First-principles data

Within DFT-PBEsol, the (110) facet of TiPtAu (I4mm) (film thickness 4.7 Å) is found to have a D(E) averaged from about 0.2 eV below to about 0.2 eV above E$_{F}$ of 0.828 states/eV per atom.